Simulation summary

orthorhombic AcPdTl (Pnma, No. 62) / r2SCAN / formation energy per atom -0.69 eV per atom
monoclinic Y<sub>3</sub>NiPd (P2/m, No. 10) / r2SCAN / formation energy per atom -0.52 eV per atom
monoclinic Mg<sub>8</sub>Cd<sub>8</sub>Zn<sub>16</sub>GeTe<sub>31</sub> (Cm, No. 8) / HSEsol / formation energy per atom -0.61 eV per atom
Zr<sub>2</sub>AlC MAX phase / PBEsol / formation energy per atom -0.71 eV per atom